Computed values

With r2SCAN+U, we obtain for TiVO4 (Cm) an average phonon frequency of the Ti atoms of 307 1/cm, an average phonon frequency of the V atoms of 320 1/cm and an average phonon frequency of the O atoms of 444 1/cm.

With r2SCAN+SOC, we obtain for hole carriers in ZnTe (zinc telluride) (P6_422) (remark: The undoped crystal's own electrons and holes change the coefficient by 10 μV/K or more up to 10¹⁸ per cm³ at 900 K, and the second set's often at heavier doping and lower temperature too. Those values hang on the gap, and on giving electrons and holes the same relaxation time. r2SCAN usually makes a gap too narrow. HSE06 gives these bands a gap of 1.28 eV) a thermoelectric power at 900 K and a carrier density of 1e+18 cm⁻³ of 534 μV K⁻¹, a thermoelectric power at 900 K and a carrier density of 1e+19 cm⁻³ of 382 μV K⁻¹, a thermoelectric power at 900 K and a carrier density of 1e+20 cm⁻³ of 194 μV K⁻¹ and a thermoelectric power at 900 K and a carrier density of 1e+21 cm⁻³ of 58 μV K⁻¹.

With HSE, we obtain for MgMnZrS4 (Imma) a high-frequency relative permittivity of 6.08, an index of refraction of 2.46, a linear birefringence of 0.224, an electronic zero-frequency reflectivity R(0) of 0.179 and an electronic polarizability volume of 22.6 Å³ per formula unit.

With r²SCAN, we obtain for Ca3Ga2Ge4O14 (calcium gallogermanate) (C2) a wavenumber of the most intense infrared band of 655 1/cm, an IR intensity of the most intense mode of 911 km/mol, a total IR intensity of 13956 km/mol and a maximum polar-mode LO frequency ωLO of 854 1/cm.

Calculations on Dy2O2(CN2) (P-3m1) with r²SCAN yield a wavenumber of the most intense infrared band of 2134 1/cm, an IR intensity of the most intense mode of 3600 km/mol, a total IR intensity of 7357 km/mol and a maximum polar-mode LO frequency ωLO of 2230 1/cm.

Calculations on hole carriers in BaSnV2O8 (C2/m) with HSE06+SOC yield a thermoelectric power at 900 K and a carrier density of 1e+18 cm⁻³ of 794 μV K⁻¹, a thermoelectric power at 900 K and a carrier density of 1e+19 cm⁻³ of 596 μV K⁻¹, a thermoelectric power at 900 K and a carrier density of 1e+20 cm⁻³ of 398 μV K⁻¹ and a thermoelectric power at 900 K and a carrier density of 1e+21 cm⁻³ of 206 μV K⁻¹.

With r²SCAN, we obtain for Lu(SeO3)Cl (Pnma) (at 300 kelvin) a percentage ratio of third-order to harmonic forces under classical thermal sampling of 16, a percent of heat-carrying phonon scattering due to four-phonon processes of 19 and a coherences' conductivity κC as a percentage of total lattice thermal conductivity of 9.

With r²SCAN, we obtain for YRh3B2 (P6/mmm) a highest phonon frequency ω_max of 673 1/cm, an average phonon frequency ⟨ω⟩ of 247 1/cm, a Debye temperature from the mean lattice vibrational frequency of 474 K, a widest phononic band gap of 0 1/cm, an E_ZPE of 45.9 meV/atom and a specific heat at constant volume at 298 K of 0.309 J/(g K).

Calculations on Gd3Y13O24 (P1) with r2SCAN and HSE06 (remark: signs depend on the cell's orientation) yield a piezoelectric charge constant (d31) of 0.0 pC/N, a piezoelectric charge constant (d32) of 0.0 pC/N, a piezoelectric charge constant (d33) of -0.1 pC/N, a piezoelectric charge constant (d34) of 0.1 pC/N, a piezoelectric charge constant (d35) of 0.1 pC/N and a piezoelectric charge constant (d36) of 0.0 pC/N.

Calculations on CrPSe4 (C2/m) with r2SCAN+rVV10 yield an E_f of -0.4 eV/atom.

With r2SCAN+SOC, we obtain for HfTi2Ni4As4 (Pm) (remark: The undoped crystal's own electrons and holes change the coefficient by 10 μV/K or more up to 10²⁰ per cm³ at 300 K, up to 10²¹ at 600 K and up to 10²¹ at 900 K, and the second set's often at heavier doping and lower temperature too. Those values, of which some even have their sign reversed, hang on the overlap, and on giving electrons and holes the same relaxation time. r2SCAN can close a real gap. HSE06 gives these bands no gap) a ni at 300 K of 3.3e+20 cm⁻³, a ni at 600 K of 5.8e+20 cm⁻³ and a ni at 900 K of 9.2e+20 cm⁻³.

Calculations on I-copper(I) tetrathiomolybdate (I-42m) (at 600 kelvin) with r2SCAN+rVV10 yield a median mean free path (MFP) of heat-conducting phonons of 17 nm, a median group velocity vg of the heat carriers of 2.4 km/s and a median relaxation time τ of the heat carriers of 6.6 ps.